DFT results

H2O adsorption complex on OH-covered amorphous HfO2, with 6.7 OH groups/nm², 0.84 intact molecules per nm²
functional: HSE06-D3//r2SCAN+rVV10
remark: not checked against measurements; one small patch, and a learned potential made the glass
binding energy to the surface (negative if bound): -0.85 eV

bare amorphous InGaZnO4, surface Zn atom (bonded to 3 O, and to N of the adsorbate; 1.5 Å below the adsorbate-free surface's top heavy atom) beside intact adsorbed Hf(NMe2)4, coverage 0.86 per nm²
functional: HSE06 ΔSCF on r2SCAN+rVV10 geometries
remark: its lab check passed, but had no case like this; one small patch, and a learned potential made the glass; partly dissociated, with a bond stretched by over 18%; its calibration, in a metal, may not carry over
binding energy E_b of the zinc 2p3/2 level with respect to the vacuum level of the surface without adsorbates (calibrated to one measured line): 1027.61 eV

α-quartz SiO2, Sb-for-Si substitution (Sb_Si), net spin moment: 0 μB for charge +1, 1 μB for charge 0
functional: DFT-HSE06
ΔQ (+1/0): 5.75 amu^½ Å
largest atom displacement on changing charge state, +1/0: 0.71 Å

the reaction acac* + NH3* → Hacac* + NH2* on Mo(321), Hacac: acetylacetone (enol), acac: acetylacetonate
functional: harmonic transition-state theory on RPBE//rev-vdW-DF2
log₁₀(k_1/s⁻¹), forward step, per site with θ = 1 for each adsorbed reactant, T = 200 °C: 1.5
log₁₀(k_1/s⁻¹), forward step, per site with θ = 1 for each adsorbed reactant, T = 300 °C: 3.3
log₁₀(k_1/s⁻¹), forward step, per site with θ = 1 for each adsorbed reactant, T = 400 °C: 4.5
log10(k_rev/s⁻¹) at 300 °C, per site at unit coverages: 1.9

dissociation of adsorbed RuO4 into adsorbed RuO3 and O on NH-precovered Ru(0001) (7.9 NH per nm²), slab cell with a surface area of 1.02 nm²
functional: r2SCAN+rVV10//rev-vdW-DF2
remark: the same calculation in rev-vdW-DF2 missed its lab check on clean surfaces' barriers; the layer rearranges into a higher form than its reference, and a lower one may exist; an adsorbed state may be short-lived
activation barrier relative to the adsorbed reactant: 0.14 eV

amorphous Al2O3 with 7.2 OH per nm², Mo(CO)6 adsorbed on a full inhibitor layer of (dimethylamino)trimethylsilane (bound by SiMe3(NMe2) + H* → SiC3H9* + C2H7N; 2.7 per nm²), 1.11 nm² cell
functional: transition-state theory on rev-vdW-DF2//r2SCAN+rVV10
remark: not checked against measurements; one patch of a glass that a learned potential made; the slab has a lower form; with estimated vibrations
Arrhenius activation energy E_a,des for desorption of the intact molecule, T = 250 °C: 0.42 eV
150 °C rate constant for desorption as the intact molecule, as log10(k/s⁻¹): 11.4
250 °C rate constant for desorption as the intact molecule, as log10(k/s⁻¹): 12.4
350 °C rate constant for desorption as the intact molecule, as log10(k/s⁻¹): 13.0

gas-phase dissociative electron attachment e⁻ + SH(NEtMe) → SH⁻ + NEtMe
functional: B2GP-PLYP-D3(BJ)//ωB97X-D3(BJ)
remark: not checked against measurements
0 K thermochemical limit for the reaction: 0.25 eV

F-43m SiGe host with aluminum incorporated at 0.926% of the silicon lattice positions (2.2×10²⁰ cm⁻³), non-SOC calculation, ordered alloy host at its undoped r2SCAN lattice constants, periodic neutral impurity array
functional: LAK on r2SCAN geometries
remark: not checked against measurements
hole–dopant coupling strength (RMS matrix element × cell volume, Δk = 0.38 Å⁻¹, 0.14 eV from the VBM): 100 eV Å³

a 3-atom Mo cluster on Si(100)-(2×1), with one F on each dimer atom, lowest form found, including any reaction with the surface
functional: DFT-PBEsol
remark: the same calculation in r2SCAN+rVV10 missed its lab check; an atom lies within the surface; it reacts with the surface, and a lower structure may well be missing
per-atom energy with the bulk metal as zero: 2.10 eV
cluster binding energy per atom with respect to atoms in vacuum (> 0 if bound): 5.02 eV

an adlayer of CH3O on Al-terminated RuAl(100), 1.07 nm² cell
functional: rev-vdW-DF2
work function at a coverage of 7.4 per nm²: 3.40 eV
Δq_Bader per adsorbate (mean, negative for electron gain) at 7.4 nm⁻²: -0.89 e
work function at a coverage of 8.4 per nm²: 3.35 eV
Δq_Bader per adsorbate (mean, negative for electron gain) at 8.4 nm⁻²: -0.88 e
work function at a coverage of 11.2 per nm²: 3.55 eV
Δq_Bader per adsorbate (mean, negative for electron gain) at 11.2 nm⁻²: -0.85 e